DFT results

With r2SCAN, we obtain for the (100) surface of LaSF (space group P4/nmm) (ending in half a plane of LaSF over LaSF) a γ_surf of 0.94 J/m^2. Calculations on Li on Zn's site next to Sn on In's site in InGaZnO4 (space group P2/m) (an ordered alloy) with r2SCAN yield a binding energy (energy cost of separating the pair) for (Li_Zn-Sn_In)^{×} from Li_Zn′ + Sn_In^{•} of 0.35 eV. Calculations on a Ge-on-Si substitution (GeSi) in beta-Si3N4 with HSE06 yield a net magnetic moment of the defect with charge 0 of 0 μB and a net magnetic moment of the defect with charge -2 of 0 μB. Calculations on a CoCr2Se4(100) slab (space group C2/m, #12) (terminated by half a layer of Co over Se) with r2SCAN yield a Co magnetic moment (topmost sites, within atomic spheres) of 2.19 μB and a Cr magnetic moment (topmost sites, within atomic spheres) of 2.79 μB. With HSE06, we obtain for a Cd vacancy (VCd) in hexagonal CdSe (remark: further charges may be stable) a (2+/0) transition level above the valence band of 0.52 eV, a (2+/0) transition level below the conduction band of 1.06 eV, a (0/2−) transition level above the valence band of 0.74 eV and a (0/2−) transition level below the conduction band of 0.85 eV. With r2SCAN, we obtain for an Y4PdAu3(010) slab (space group Pmm2, #25) (terminated by Y2PdAu over Y2Au2) a workfunction of 3.40 eV. Calculations on a N-on-O substitution (NO) in Zn2OS (space group I-42d, #122) with HSE06 yield a (0/1−) acceptor level above the valence band of 0.85 eV and a (0/1−) acceptor level below the conduction band of 1.71 eV. With HSE06, we obtain for the (11-20) surface of rhombohedral CsGeBr3 (space group R3m) (ending in Br over CsGeBr, from the bulk band edges) an electron affinity (EA) of 3.60 eV. With HSE06, we obtain for the complex formed by a Sn-on-In substitution and a Si-on-In substitution (SnIn–SiIn) in InP (remark: at or just beyond a band edge in HSE06) a (2+/1+) double donor level above the valence band of 1.41 eV and a (2+/1+) double donor level below the conduction band of -0.06 eV. With DD-RSH-CAM, we obtain for Ca vacancy in Ca2PtSnO6 (space group P21/c) (remark: further charges may be stable) a (1−/2−) double acceptor level above the valence band of 1.27 eV and a (1−/2−) double acceptor level below the conduction band of 2.43 eV. Calculations on the (100) surface of Cu2PtO5 (space group C2/c) (ending in O over Cu) with r2SCAN yield a workfunction of 6.41 eV. Calculations on a LaY3As4(010) slab (space group Cmmm, #65) (terminated by LaYAs2 over Y2As2) with r2SCAN+rVV10 yield a workfunction of 3.71 eV. Calculations on a Se vacancy (VSe) in Tl3BSe3 (space group P21/m, #11) (site 4f at 0.25 0.58 0.17) with r2SCAN+rVV10 with HSE06 band edges (remark: further charges may be stable) yield a (2+/0) transition level above the valence band of 0.98 eV and a (2+/0) transition level below the conduction band of 0.26 eV. With r2SCAN+U, we obtain for a Ba3CrO5(100) slab (space group I4/mcm, #140) (terminated by Ba over 2 O, from the bulk band edges) (remark: The ionisation energy lies outside the usual range, so it may be wrong) an ionization energy of 1.41 eV. With r2SCAN, we obtain for the (-121) surface of Ag2BiS3 (space group P-1) (ending in 3 S over Ag4Bi2) an average surface stress (fxx + fyy)/2 (positive in tension) of 0.3 N/m. With HSE06 on a learned potential's paths, we obtain for migration of the Cu vacancy in BaCuScTe2Se (space group Cmcm, #63) (ion charge: 1, path: the easiest) a migration barrier of 1.04 eV. With HSE06, we obtain for Al migration by the interstitial mechanism in HfZrO4 (ordered ferroelectric, charge +3) (remark: this method missed its lab check) a ΔEm ([1 0 0] direction) of 2.35 eV. Calculations on a Tl-on-Pb substitution (TlPb) in Pb4ZrTi3O12 (space group I4mm, #107) (in the growth that favours it most) with r2SCAN with HSE06 band edges (remark: further charges may be stable) yield a formation energy at the VBM for charge state +1 of 0.29 eV and a formation energy at the VBM for charge state -1 of 1.77 eV. Calculations on an Al-on-Zn substitution (Al_Zn) in brannerite-type ZnV2O6 (space group C2/m, #12) (in the growth that favours it most) with r2SCAN with HSE06 band edges (remark: further charges may be stable) yield a formation energy for EF in the middle of the band gap of -0.18 eV. With HSE06, we obtain for a Mg2OS(001) slab (space group Pmmn, #59) (terminated by MgS over O, from the bulk band edges) an electron affinity (EA) of 1.51 eV. With r2SCAN, we obtain for the (100) surface of GdNi4P2 (space group P42/mnm) (ending in Ni over Ni and P) a workfunction of 4.78 eV. With r2SCAN, we obtain for a LaCrGe3(10-11) slab (space group P63/mmc, #194) (terminated by Ge over La) a workfunction of 3.49 eV. With r2SCAN, we obtain for the (100) surface of Ni4PdAlP (space group P4/mmm) (ending in half a plane of Ni2Al over Ni2PdP) an out-of-plane displacement of outer nickel atoms (positive away from the slab centre) of -0.14 Å and an out-of-plane displacement of outer aluminum atoms (positive away from the slab centre) of -0.12 Å. Calculations on a La3Ni2B2N3(101) slab (space group I4/mmm, #139) (terminated by half a layer of N over La and Ni) with r2SCAN yield an out-of-plane displacement of outer nitrogen atoms (positive away from the slab centre) of -0.48 Å. With r2SCAN+rVV10 with HSE06 band edges, we obtain for Ge on As's site in orpiment (As2S3) (space group P21/c) (site 4e at 0.38 0.18 0.01, in the growth that favours it most) a formation energy for EF in the middle of the band gap of 0.89 eV. With r2SCAN with HSE06 band edges, we obtain for Cl on the O site (ClO) in ErBi2O4Cl (space group P4/mmm, #123) (in the growth that favours it most) a formation energy for EF in the middle of the band gap of 1.25 eV. With r2SCAN, we obtain for a random alloy of Ba0.25Sr1.75SiO4 (space group Pnma) (remark: The cell didn't keep the structure that is given, since the atoms of one kind of site moved 0.35 Å together, so its values are those of a distorted form) a ΔHf of -3.29 eV/atom. With r2SCAN, we obtain for the (001) surface of KEuPdO3 (space group C2/m) (ending in K over O) a γ_surf of 0.46 J/m^2. Calculations on a Zr-on-W substitution (ZrW) in 2H-WS2 with r2SCAN+rVV10 with HSE06 band edges (remark: further charges may be stable) yield a zero-phonon line for hole capture in charge state -2 of 0.80 eV, a reorganization energy for hole capture by the q = -2 defect of 0.01 eV, an emission peak energy for radiative hole capture in charge state -2 of 0.79 eV and a full width at half maximum of the emission band at room temperature for hole capture at charge -2 of 0.05 eV. With r2SCAN, we obtain for electron self-trapping in SrB2O4 (space group Pbcn, #60) a polaron self-trapping energy of 0.53 eV, a depth of the level below the bottom of the conduction band of 2.87 eV, a strain energy of the distorted lattice of 2.34 eV and a hopping barrier of 0.53 eV. With r2SCAN+rVV10, we obtain for a dilute F-on-S substitution (FS) in Nb2PdS6 (space group C2/m, #12) (remark: with a chemical potential of -0.32 eV for the replaced atom) an E_sol relative to the pure solute element of -2.89 eV. With HSE06, we obtain for a La4Ge3S12(10-10) slab (space group R3c, #161) (terminated by Ge over LaS, from the bulk band edges) an ionization energy of 5.78 eV.